[r²SCAN+rVV10] amorphous SiO2 surface model (OH coverage = 4.1 nm⁻²), band of the Si-O stretch of OH bonded to Si (mixed with the bend of OH bonded to Si; motion of the slab's own bonds; the higher in wavenumber of 2 such; one mode per cell) at the reacting site before the step O-H* + SiMe3(OEt) → O-SiMe2(OEt)* + CH4, lateral cell size 1.5 nm² (remark: not checked against measurements; one small patch, and a learned potential made the glass): infrared band strength per cell for out-of-plane polarisation = 1.9 km/mol